DFT results

Task: estimate the HSE06+D3 result for nitrogen (C222₁) (P = 3 GPa) (remark: doubtful: two programs disagree under rVV10).
Answer: lattice parameter along the a axis 3.658 Å, length of lattice vector c 6.104 Å, smallest first-neighbour distance of nitrogen 1.101 Å, longest N–neighbour distance in the first coordination sphere 1.101 Å and change in cell volume -25.96 %